Simulation summary

At the r2SCAN meta-GGA level, ZrPdGa₅ intermetallic (P4/mmm, tetragonal) shows a states at the Fermi level per eV per atom of its element (Zr 4d) of 0.64, a states at the Fermi level per eV per atom of its element (Pd 4d) of 0.16, a states at the Fermi level per eV per atom of its element (Ga 4s) of 0.090 and a states at the Fermi level per eV per atom of its element (Ga 4p) of 0.23.